First-principles data

α-tellurium dioxide, vanadium dopant on a Te site
functional: r2SCAN
Bader charge of the V atom (defect charge +1): 2.28 e
Bader charge of the V atom (defect charge 0): 2.12 e
Bader charge of the V atom (defect charge -2): 2.15 e
Bader charge of the V atom (defect charge -3): 1.95 e